Calculated properties

monoclinic NiPPt (space group P21/m, monoclinic) / r²SCAN / colour CIELAB (L*): 76 / colour CIELAB (a*): 3 / colour CIELAB (b*): 6 / colour CIELAB (C*): 7
Mg3RhPd (space group Cmcm) / r²SCAN / wavelength (dip in reflectance): 410 nm / reflectance (dip in reflectance): 46 %
monoclinic KSnTe4V (space group Pm, monoclinic) / r2SCAN+rVV10 / energy above hull: 80 meV/atom / cohesive energy: 3.32 eV/atom / density: 4.97 g/cm³ / formation energy with spin-orbit coupling: -0.551 eV/atom
tetragonal Au5Cu4Ta (space group P4/mmm, tetragonal) / r²SCAN / reflectance (450 nm): 55 % / reflectance (550 nm): 62 % / reflectance (633 nm): 67 % / reflectance (650 nm): 70 %
tetragonal PbTe3 (space group I4/mmm, tetragonal) / r2SCAN+rVV10 / bulk modulus: 49 GPa
cubic BiCoLa3 (space group Pm-3m, cubic) / r2SCAN+rVV10 / net magnetic moment: 0.00 μB per atom
monoclinic Al2F2K2O3 (space group C2/m, monoclinic) / r²SCAN / field gradient Vzz (Al): 2.58 ×10²¹ V/m² / field gradient's asymmetry (Al): 0.19 / quadrupole coupling size (Al): 9.13 MHz / highest NQR line (Al): 2.72 MHz / field gradient Vzz (F): 5.17 ×10²¹ V/m² / field gradient's asymmetry (F): 0.06
cubic ordered ZnTe0.25Se0.75 (space group P-43m, cubic) / r2SCAN+rVV10 / electrons per atom (filled shells, Zn 3d): 10 / band centre from the valence band top (filled shells, Zn 3d): -6.62 eV / electrons per atom (filled shells, Te 5s): 1.9 / band centre from the valence band top (filled shells, Te 5s): -11.00 eV / electrons per atom (filled shells, Te 5p): 5.1 / band centre from the valence band top (filled shells, Te 5p): -2.16 eV
Y2NiS (space group Cmcm) / r²SCAN / mean Bader basin volume (Y): 16.3 Å³ / mean Bader basin volume (Ni): 24.3 Å³ / mean Bader basin volume (S): 26.6 Å³
monoclinic La3Mg2Sn4 (space group C2/m, monoclinic) / r²SCAN / electrons per atom (filled shells, Sn 5p): 3.2 / band centre from the Fermi level (filled shells, Sn 5p): -2.28 eV
triclinic C28H24CoN6O8 (space group P-1, triclinic) / r2SCAN+rVV10 / mean electron effective mass: 21.00 electron masses
monoclinic Ag3BiF8 (space group P2, monoclinic) / r²SCAN / magnetisation: 0.10 T / spin polarisation at Fermi level: -100 %